Computed values

[BEEF-vdW] CaEuNH (P63mc): formation energy = -0.8 eV/atom
[r²SCAN+rVV10] Na3I2Cl (P-3m1): net magnetic moment = 0.0 μB/atom
[r²SCAN+rVV10] NbWS (P4/nmm): net magnetic moment = 0.0 μB/atom
[r²SCAN+rVV10] Ta2WC2Te2 (P-3m1): net magnetic moment = 0.0 μB/atom
[HSE] K2SO4 (P63mc): theoretical least direct gap = 6.65 eV
[r²SCAN] K4BeTe3O12 (R-3m): formation energy = -1.5 eV/atom
[r²SCAN] Hf2Ti3Ni2Os3 (Cmcm): volume = 15 Å³/atom
[r²SCAN+D4 with independent particles and HSE06's gap, at long wavelengths] C8H6O4S2 (P-1), gap: HSE06, wavelength: 589, thickness: 500: long-wave refractive index by independent particles = 1.91, long-wave birefringence by independent particles = 0.571
[a learned potential, on a structure that the potential relaxed and DFT didn't] Zn2Si2BN5 (P21): volume by a learned potential, on a structure that it relaxed and DFT didn't = 9.22 Å³ per atom, formation energy by a learned potential, on a structure that it relaxed and DFT didn't = -0.900 eV per atom, energy above rivals by a learned potential, on a structure that it relaxed and DFT didn't = 137 meV per atom
[r²SCAN+rVV10] RaSrTe4 (I422): volume = 38 Å³/atom
[r²SCAN+rVV10] GdCCl (C2/m): density = 5.58 g/cm³, energy above competing phases = -15 meV/atom, cohesive energy = 5.94 eV/atom, states at Fermi level = 0.25 per eV per atom
[HSE] Ca(BF4)Br (R3m): theoretical band gap = 6.3 eV